The (110) surface of Nb3Au2 (space group I4/mmm) (4.8 Å film) was studied in DFT (PBEsol), where its DOS near EF (about ±0.2 eV) equals 0.867 states/eV per atom.

Sc2CoSiGe (001) (space group C2/m) (8.3-Å-thick slab) was studied in DFT-LDA, where its DOS near EF (about ±0.2 eV) equals 0.627 states/eV per atom.